Calculated properties

We ran r²SCAN ΔSCF on a Zn atom (with a share of the trapped electrons; neighbours O at 2.01, 2.02, 2.10 and 2.45 Å; nearest metal Zn at 2.61 Å; 1.61 Å from the defect) at an O vacancy (charge 0; the missing O was bonded to 4 Zn; nearest metals Zn at 1.5 Å, Zn at 1.6 Å, Zn at 1.9 Å, Zn at 2.2 Å and Zn at 3.1 Å) in amorphous Ga-Zn oxide (Ga:Zn = 1:2) (remark: not checked against measurements; a learned potential made the glass) and found that its Zn 2p core-level shift (CLS) from the mean Zn binding energy in the pristine film is 0.30 eV.

We ran LAK ΔSCF on r²SCAN geometries on a Zn atom (with a share of the trapped electrons; neighbours O at 2.00, 2.04 and 2.09 Å; nearest metal Ga at 2.37 Å; 5.36 Å from the defect) at an O vacancy holding one H (charge -1; as H on metal; the missing O was bonded to 2 Ga and 2 Zn; nearest metals Zn at 1.8 Å, Zn at 2.2 Å, Ga at 2.7 Å, Ga at 3.1 Å and Ga at 3.4 Å) in a-In–Ga–Zn–O with cation ratio In:Ga:Zn = 1:3:6 (remark: not checked against measurements; a learned potential made the glass; it may ionize in a larger cell; metals trap two of the electrons, and in HSE06 such forms are almost never as stable as charge +1; without the cell's charged background, about 0.2 eV higher per unit of positive charge) and found that its Zn 2p core-level shift (CLS) from the mean Zn binding energy in the pristine film is -0.13 eV.

We ran HSE06 ΔSCF on r²SCAN geometries on a Zn atom (neighbours O at 1.90, 1.92, 1.95 and 2.33 Å; nearest metal Zn at 2.81 Å; 2.64 Å from the defect) at an O vacancy (charge +2; the missing O was bonded to 2 In and 2 Zn; nearest metals In at 2.4 Å, In at 2.5 Å, Zn at 2.6 Å, Zn at 2.6 Å and Zn at 3.4 Å) in amorphous In-Zn-O with In:Zn = 1:5 (remark: not checked against measurements; a learned potential made the glass; without the cell's charged background, about 0.2 eV higher per unit of positive charge) and found that its Zn 2p core-level shift (CLS) from the mean Zn binding energy in the pristine film is 0.42 eV.

We ran LAK ΔSCF on r²SCAN geometries on a Zn atom (neighbours O at 1.93, 1.97, 2.06 and 2.09 Å; nearest metal Zn at 3.01 Å; 2.94 Å from the defect) at an O vacancy (charge +2; the missing O was bonded to 4 Zn; nearest metals Zn at 1.5 Å, Zn at 1.9 Å, Zn at 2.8 Å, Zn at 2.9 Å and Zn at 3.0 Å) in amorphous In-Zn-O with In:Zn = 1:3 (remark: not checked against measurements; a learned potential made the glass; includes a lasting rearrangement of the glass; without the cell's charged background, about 0.2 eV higher per unit of positive charge) and found that its Zn 2p core-level shift (CLS) from the mean Zn binding energy in the pristine film is 0.18 eV.

When a Zn atom (neighbours O at 1.91, 2.23 and 2.26 Å; H at 1.73 Å; nearest metal Ga at 2.91 Å; 1.73 Å from the defect) at an O vacancy holding two H (charge 0; as two H on metals; the missing O was bonded to 1 In, 1 Ga and 1 Zn; nearest metals Zn at 2.1 Å, Ga at 2.2 Å, In at 2.6 Å, Ga at 2.8 Å and Zn at 3.1 Å) in a-In–Ga–Zn–O with cation ratio In:Ga:Zn = 1:4:1 is calculated with r²SCAN ΔSCF (remark: not checked against measurements; a learned potential made the glass), the Zn 2p core-level shift (CLS) from the mean Zn binding energy in the pristine film is 0.51 eV.